According to TM, CoRhPtAl4 in C2/m (remark: doubtful: it includes the strain energy of another functional's geometry) has an energy relative to the composition-weighted average of Co2PtAl4 and Rh2PtAl4 in their R-3m forms of 6.494 meV atom⁻¹.

According to TM, Co3RhPt2Al8 in Cm (remark: doubtful: it includes the strain energy of another functional's geometry) has an energy relative to the composition-weighted average of Co2PtAl4 and Rh2PtAl4 in their R-3m forms of 4.724 meV atom⁻¹.